DFT results

Formula & Symmetry & Functional & Remark & ΔH_f [eV atom⁻¹] \\
\hline
Ti2WRh & P4/mmm & r²SCAN+rVV10 & - & -0.5 \\
AlTaO4 & P2/c & WC & doubtful: it includes the strain energy of another functional's geometry & -3.0 \\
BaCuSi & P4/nmm, tetragonal & r²SCAN-L & doubtful: it includes the strain energy of another functional's geometry & -0.3 \\
CaGePd2Si & I4mm, tetragonal & r2SCAN & - & -0.8 \\
AuMg3Zn2 & P4/mmm, tetragonal & PET-OMat-S (machine-learned potential) & - & -0.3 \\
IrMgZn & Imma, orthorhombic & r²SCAN+D3(BJ) & doubtful: it includes the strain energy of another functional's geometry & -0.4 \\
P4Se3TeY4 & Cm, monoclinic & BLYP & doubtful: it includes the strain energy of another functional's geometry & -1.3 \\
Hf3N8TiZr4 & P3m1, trigonal & OFR2 & doubtful: it includes the strain energy of another functional's geometry & -1.9 \\